DFT results

compound  space group  case  theory  remark  result
amorphous In-Ga-Zn-O (In:Ga:Zn = 5:1:6)  -  H atom (neighbours In at 1.71 Å (which has 4 O), Zn at 2.05 Å (4 O); nearest O at 2.31 and 2.39 Å) at an O vacancy with one H 3.3 Å away (charge -1; as H on metal; the missing O was bonded to 2 In and 2 Zn; the metals nearest to the vacant site are In at 1.6 Å, Zn at 1.8 Å, Zn at 2.0 Å, Zn at 2.3 Å and Zn at 3.6 Å)  HSE06 on r2SCAN geometries  such values missed their lab check, which had only other elements; a learned potential made the glass; it may ionize in a larger cell; metals trap two of the electrons, and in HSE06 such forms are almost never as stable as charge +1  C_Q (e²qQ/h) of ²H 0.077 MHz; quadrupole asymmetry parameter η 0.03
Ir  Fm-3m  kink in the step along [1-10] on the (110) surface, unreconstructed, from the vicinal (10 11 -2) surface with kinks 10.8 Å apart and terraces 10.1 Å wide  PBEsol  the same calculation in r2SCAN+rVV10 missed its lab check; not converged with the slab's thickness or the k-mesh  average thermal kink spacing estimated at 25 °C for non-interacting kinks 220000 nm; average thermal kink spacing estimated at 200 °C for non-interacting kinks 1100 nm; average thermal kink spacing estimated at 400 °C for non-interacting kinks 76 nm
hydroxylated monoclinic HfO2(-111), with 2.3 terminal OH, 2.3 bridging OH and 2.3 H2O per nm²  -  one impact of a neutral 25 eV Ar atom, normally incident, aimed 1.16 Å from H at height 0.2 Å and 1.18 Å from O at depth 0.3 Å, substrate temperature 0 K, depths relative to the highest substrate atom, negative above it  r2SCAN molecular dynamics  the total energy wasn't well conserved; one trajectory, not a mean  E_k(projectile) at t = 129.5 fs 7.21 eV
H2O2* dissociation to 2 OH* on the Mo(110) surface covered with 2.7 CH2CHCH2 per nm²  -  simulation cell of 1.12 nm² in the surface plane  harmonic transition-state theory on rev-vdW-DF2  this method missed its lab check on clean surfaces' barriers; no saddle, as the path falls straight to the products; may be too fast, as any rise to the separated fragments isn't counted; a reactant or product has no intact minimum  log10 of the reverse rate coefficient in s⁻¹ per surface site at 300 °C, for unit coverages of the reacting species -30.4
monoclinic ZrO2  -  vanadium diffusing interstitially, path: the lowest for long-range travel along one line, charge +2  DD-r2SCAN  a rival form or path lies close; not checked against measurements  pressure derivative of the migration barrier, dE_m/dP 10.7 Å3
hydroxylated wurtzite ZnO(0001) with a bridging OH density of 5.6 × 10¹⁴ cm⁻²  -  surface O atom (bonded to H and 2 Zn; accepting an H bond from O; 0.3 Å above the adsorbate-free surface's top heavy atom) beside reacted HCl (split into Cl (on Zn) and H (on O)), areal coverage of 0.92 per square nanometer  r2SCAN ΔSCF on r2SCAN+rVV10 geometries  its lab check passed, but had no case like this; the slab has an unscreened polarization field; other products may be lower  final-state component of the O 1s CLS (referenced to the substrate line) 1.14 eV
ordered Hf0.5Zr0.5O2  Pc  substitutional Rh on the Hf site, spin magnetic moments of 0 and 1 μB in charge states -1 and -2, respectively  HISS  the host also self-traps holes; such barriers missed their lab check, and real ones can be far lower  hole capture barrier E_b (classical, CCD, initial charge state q = -2) 1.62 eV; activation barrier for capture of a hole at charge -2, Marcus model 0.95 eV
3-atom Sn cluster on TiN(111) capped by 1 ML F occupying the N sites of the following layer  -  lowest total energy among the structures sampled, no cluster-surface reaction  r2SCAN+rVV10  this method missed its lab check; rests on an intact structure that is metastable against reacting with the surface; an idealized termination  average adatom–adatom binding energy per atom of the cluster, isolated-adatom reference (positive = attractive) 1.63 eV; E_detach (one atom to an isolated adatom) 2.79 eV
aqueous-phase oxidation of SiH2(SiH3)-SiH3 (a model cluster for silicon) by HO2⁻ at the Si-Si bond  -  stepwise oxidation mechanism, 6 additional explicit waters, etchant concentration 1 mol/L  ωB97M-V/C-PCM//B3LYP-D4  this method missed its lab check  ΔG_RC relative to isolated reactants (T = 25 °C) 29.6 kJ/mol; activation free energy from the separated reactants to the first transition state (Si–O bond formation) at 25 °C 32.9 kJ/mol; G_rel (intermediate, scissile bond intact, 25 °C, zero at separated reactants) 20.1 kJ/mol; Gibbs free energy of TS2 (Si–O bond formation, Si–Si and O–O bond cleavage) relative to the separated reactants at 25 °C 55.3 kJ/mol; Gibbs free energy change from the separated reactants to the product complex at 25 °C -498.0 kJ/mol
β-Ga2O3  C2/m  pair made of substitutional Fe on the Ga site and substitutional Mg on the Ga site, charge +1, spin 3/2, on the Ga site with 6 O at a mean 2.00 Å and the Ga site with 6 O at a mean 2.00 Å, about C1 symmetry, nucleus: Mg with 6 O at 1.97 to 2.20 Å, part of the defect, 3.08 Å from the atom with the most spin  HSE06  the ground state is unsure; the isotropic part lacks core polarization  A_iso(²⁵Mg) -0.64 MHz; ²⁵Mg axial hyperfine parameter b (A∥ = a + 2b) -0.24 MHz
wurtzite Al0.67Sc0.33N(0001) film sandwiched between two Mo(110) electrodes under short-circuit boundary conditions  -  8 cation planes thick, ordered alloy with zigzag chains of the rarer cation, bcc Mo strained to fit the film, single domain, with 1/3 F added for each outermost cation at its top interface, at the bottom electrode  RPBE on r2SCAN+rVV10 geometries  the same calculation in r2SCAN+rVV10 missed its lab check; an interface reacted; includes any change in the interface's bonding  n-type SBH difference between polarization states (away from minus toward the electrode) -0.36 eV
amorphous gallium zinc oxide with an atomic Ga:Zn ratio of 1:2  -  O atom (bonded to 1 Ga and 2 Zn; 3.54 Å from the defect) at interstitial H (charge +1; as a hydroxyl; nearest metals Zn at 2.4 Å, Ga at 2.4 Å, Zn at 2.5 Å, Zn at 2.7 Å and Ga at 2.9 Å)  LAK on r2SCAN geometries  such values missed their lab check; a learned potential made the glass  ¹⁷O C_Q 4.40 MHz